Calculated properties

When an O atom (bonded to 2 In and 1 Ga; 3.07 Å from the defect) at an O vacancy (charge 0; the missing O was bonded to 1 In, 1 Ga and 1 Zn; nearest metals In at 1.6 Å, Ga at 1.7 Å, Zn at 2.2 Å, Zn at 3.0 Å and Ga at 3.6 Å) in InGaZnO4 (amorphous) is calculated with r2SCAN (remark: not checked against measurements; a learned potential made the glass; with the core hole its sign may differ), the ΔEB(O 1s, initial state) with respect to the pristine-film O average is 0.31 eV and the initial-state ΔBE(O 1s) vs. the same atom without the defect is -0.11 eV.